Calculated properties

crystal, case, method, remark, result
β-Si3N4(0001) with 6.0 OH and 6.0 NH per nm², "bis(ethylcyclopentadienyl)ruthenium adsorbed on a full inhibitor layer of bis(dimethylamino)dimethylsilane (bound by SiMe2(NMe2)2 + H* → SiC4H12N* + C2H7N; 2.0 per nm²), 1.50 nm² cell", rev-vdW-DF2//r²SCAN+rVV10, not checked against measurements; the slab has a lower form, molecular adsorption energy (negative if bound) -0.54 eV
otherwise bare Ge(001)-(2×1) strained +1.5% in plane, "reaction H* + H* → H2(g) (recombinative desorption) at the two atoms of one dimer (Ge-H and Ge-H), periodic surface cell, 2.64 nm²", RPBE//r²SCAN+rVV10, r2SCAN+rVV10 missed its lab check on barriers, activation barrier 1.76 eV; reverse barrier (from the adsorbed products) 1.04 eV
tetragonal (P42/nmc) ZrO2 with Zn on 3.12% of the cation sites and compensating vacancies on 1.56% of the O sites, "clamped to the polar phase's (111) plane at -2% biaxial strain, in its own lowest orientation, one quasi-random Zr31ZnO63 cell", PBEsol, not checked against measurements, mean optical permittivity 5.50
wurtzite GaN with 25% Be and 25% Si on the cation sublattice, "zero external stress, random alloy modelled by one Ga24Be12Si12N48 SQS, no domain walls", PBEsol, the same calculation in r2SCAN+rVV10 missed its lab check, "piezoelectric constant d33 1.9 pm/V; piezoelectric constant d31 -0.9 pm/V; piezoelectric constant d15 -1.6 pm/V; piezoelectric constant d33,f of a clamped film (along c) 1.48 pm/V"
thiophene adsorbed on bare C54-TiSi2(001), "coverage 0.64 per nm², intact", r²SCAN+rVV10, "the thin slab distorts; the surface is metastable, as it has a lower form", deformation energy of the surface 0.40 eV; deformation energy of the adsorbate 2.20 eV; interaction energy of the deformed adsorbate and surface -4.38 eV; nonlocal dispersion term of the adsorption energy -0.46 eV
the gas-phase dissociation CF3CHFCF3 → CF3CHCF3 + F, "parent molecule: 1,1,1,2,3,3,3-heptafluoropropane", r²SCAN-D4//ωB97X-D3(BJ), not checked against measurements, bond dissociation energy at 0 K 4.46 eV
gas-phase dissociative ionization e⁻ + ZrCl3(NHMe) → ZrCl3 + NHMe⁺ (rearranged) + 2 e⁻, -, ωB97M-V//ωB97X-D3(BJ), not checked against measurements, thermochemical threshold energy at 0 K 9.95 eV
Nb–N bond breaking by HF(aq) aided by H3O⁺(aq) at an oxidized niobium nitride surface (cluster model: NbO(OH)2-NHNbO(OH)2), "extra explicit H2O: 3, etchant: 1 mol/L, preassociated, pathway: metal binds incoming ligand first", LC-ωPBE-D3(BJ)/SMD//B3LYP-D4, "this method missed its lab check; the change with temperature is unreliable; the metal has fewer neighbors than in many solids, so may react far more easily than its film; the metal may hold too few waters; ωB97M-V's barriers on metals are below measured ones; forms with a further bridge, which can be much lower, were left out", "log10 of the Eyring rate per bond in s⁻¹ (80 °C, 1 mol/L of preassociated etchant) 6.2"